Simulation summary

formula, symmetry, theory, static dielectric constant
NiP4Si3, P-43m, r2SCAN meta-GGA, 20.5
Ag2InAlTe4, I-4, r2SCAN+rVV10, 10.7